Simulation summary

Task: estimate the N12 result for rhombohedral Ag6Ta7 (space group R-3m).
Answer: volume 17 Å³/atom

Task: estimate the DFT (LDA) result for Fe2Si (space group P-3m1) (-0.8% uniaxial strain along [0001]).
Answer: density of states within about 0.2 eV of the Fermi level 0.635 states/eV per atom, spin polarisation near the Fermi level 38.29 %, largest spin moment on one atom 2.408 μB, magnetocrystalline anisotropy (positive for an easy axis) -0.051 meV/atom, magnetocrystalline anisotropy per volume (positive for an easy axis) -0.807 MJ/m³ and orbital moment of the most magnetic element 0.015 μB